Calculated properties

compound & symmetry & system & theory & remark & result \\
\hline
MnTiAs & P-62m, no. 189 & 120° spin structure & LDA & - & computed E_gap 0.00 eV \\
Ni3Pt3Mn2 & P1, no. 1 & - & MS-PBEl & doubtful & computed E_gap 0.00 eV \\
PtSn3S6Se2 & P3m1, no. 156 & - & PET-OMat-S (machine-learned potential) & doubtful: it includes the strain energy of another functional's geometry & E_f -0.36 eV per atom \\
C4H5BrN2O & P-1 & - & r²SCAN+rVV10 & - & computed Eg^dir 4.112 eV \\
RhCo2Ni8 & C2/m & - & r2SCAN & doubtful: it includes the strain energy of another functional's geometry & E_f 0.00 eV per atom \\
Al4Ni5Co3 & P3m1, no. 156 & - & BEEF-vdW & - & DOS within ~0.4 eV of EF 0.892 states/eV per atom; spin polarization ratio near the Fermi energy -40.02 %; highest spin magnetic moment among all atomic sites 1.572 μ_B \\
HfSi5N8 & I-4, no. 82 & under biaxial strain of +1% in the (001) plane & SCAN+rVV10 & - & E_strain 1.899 meV atom⁻¹; mean in-plane stress (negative in compression) 3.104 GPa \\
AgZrGe2 & P4/nmm, no. 129 & - & PBEsol & - & elastic stiffness constant C33 174.1 GPa; elastic stiffness constant C44 74.30 GPa; Hill-averaged Poisson ratio 0.263; polycrystalline longitudinal sound velocity 5.118 km/s; transverse wave speed cT in a polycrystalline solid 2.901 km/s; Debye temperature (elastic) 369.6 K \\